1. ZrAu2Ga (Fm-3m): DFT-r2SCAN density of states within about 0.2 eV of the Fermi energy 0.328 states/eV per atom, Drude ħω_p (rms average over x, y and z) 5.645 eV, direction-averaged ρλ 13.32 10⁻¹⁶ Ω m²
2. Al4NP3 (P-4m2): r2SCAN+D3(BJ) computed lowest direct bandgap 1.473 eV
3. VRuAgAu (Pmmm): DFT-r2SCAN (remark: doubtful) V/N 15.5 Å3/atom
4. ordered Ba0.8Ca0.2Te (I4/mmm), +0.8% (110) biaxial strain: mBJ computed energy band gap 2.23 eV
5. Sr3AuN (Pm-3m): DFT-HSE06 heat of formation -0.51 eV per atom
6. YCuSnSe2S (Cc), -1.2% (100) biaxial strain: DFT-r2SCAN cell length a 4.126 Å, b 13.03 Å, c-axis lattice parameter 10.51 Å, ρ 5.423 g/cm³, mean NN distance 2.480 Å, minimum first-shell distance around Cu 2.296 Å
7. MgY2Cd (P4mm): DFT-PBEsol heat of formation -0.14 eV per atom
8. CaSn3Se4 (Pm-3m): BEEF-vdW V/N 28.6 Å3/atom
9. Mg5Ni (P4/mmm): EAM (force field) (remark: doubtful: it relaxed to a cell whose proportions differ from the given one's by over 8%) V/N 20.8 Å3/atom
10. ordered In0.25Ga0.5Al0.25Sb0.75As0.25 (Amm2): DFT-r2SCAN heat of formation -0.27 eV per atom
11. ScPt2Ga (P6_3/mmc): DFT-PBEsol (remark: without LO-TO splitting) highest-frequency Γ mode without LO–TO splitting 224 cm^-1
12. Cu4SnPbTe6 (Cm): vdW-DF2 heat of formation -0.16 eV per atom